Computed values

(0 0 1) triclinic BiTaO$_4$ surface by band alignment in G0W0 (on r²SCAN's bands) (remark: about 0.5 eV less on a face of like energy) -> E$_{CBM}$ − E$_{CBM}$(CdTe) for the most stable facet in G₀W₀ 1.76 eV